Simulation summary

## InGaAl4N6 [P3m1], +1.5% biaxial strain in the (0001) plane, other dimensions held
DFT-PBEsol results
hole mass (harmonic mean over directions): 0.764 m_e
energy relative to the unstrained cell: 6.753 meV/atom
mean in-plane stress, positive in tension: 6.322 GPa

## GeSiW [Cm]
DFT-PBE results
density of states within about 0.2 eV of the Fermi level: 0.150 states/eV per atom

## W2Mo2S3Se5 [P3m1]
DFT (LDA) results
calculated smallest direct gap: 1.104 eV

## Ga₂GeTe₄ [R-3m]
DFT (LDA) results
volume: 26.1 Å³/atom

## RuCoAl₂ intermetallic [I4/mmm]
DFT-PBEsol results
lattice constant a: 4.112 Å
lattice constant c: 11.70 Å
density: 7.185 g/cm³
mean distance to the nearest neighbour: 2.518 Å

## Zr2InS3 [P-3m1], at 0.5 GPa
DFT-PBE results
density of states within about 0.2 eV of the Fermi level: 0.470 states/eV per atom

## Si5GeN8 [Cc], +1% biaxial strain in the (001) plane
GFN1-xTB (tight binding) results
hole mass (harmonic mean over directions): 2.437 m_e
energy relative to the unstrained cell: 2.338 meV/atom
mean in-plane stress, positive in tension: 3.275 GPa

## PtCu4 [R-3m], +1.5% biaxial strain in the (0001) plane, other dimensions held
DFT-r2SCAN results
density of states within about 0.2 eV of the Fermi level: 0.332 states/eV per atom
energy relative to the unstrained cell: 7.148 meV/atom
mean in-plane stress, positive in tension: 6.158 GPa

## ordered Sn₀.₅Ge₀.₅Se [R-3m]
PBEsol+SOC results
volume: 23.8 Å³/atom

## AsClCr [P3m1]
r2SCAN+rVV10 results
remark: not the ground state
density of states within about 0.2 eV of the Fermi level: 0.739 states/eV per atom
mean Fermi velocity: 2.366 10⁵ m/s
spin polarisation near the Fermi level: 64.17 %
largest spin moment on one atom: 3.455 μB

## Cd2AgZn [Fm-3m]
PET-OMAD-S (machine-learned potential) results
remark: without LO-TO splitting
highest zone-center phonon frequency: 136 cm-1

## lead zirconium titanium oxide Pb₃ZrTi₂O₉ [Cmmm]
DFT-r2SCAN results
longest distance from Pb to its first shell of neighbours: 3.054 Å

## V2WCN2 [Amm2], +4.5% biaxial strain in the (001) plane, other dimensions held
DFT-PBEsol results
density of states within about 0.2 eV of the Fermi level: 0.119 states/eV per atom
energy relative to the unstrained cell: 97.53 meV/atom
mean in-plane stress, positive in tension: 34.36 GPa

## ordered In₀.₅Sc₀.₅N [P3m1]
PET-MAD-S 1.6 (machine-learned potential) results
lowest optical phonon at the zone centre (negative if imaginary): 128.5 cm⁻¹

## zirconium tin oxide Zr₃SnO₈ [I-42m]
DFT-PBE results
density: 6.163 g/cm³
mean distance to the nearest neighbour: 2.053 Å
lattice constant a: 5.131 Å
lattice constant c: 10.65 Å
mean distance from the Sn site to its 4 nearest neighbours: 2.001 Å

## SnO₂ (tin(IV) oxide) [Fd-3m]
WC results
remark: doubtful
hole mass (harmonic mean over directions): 3.015 m_e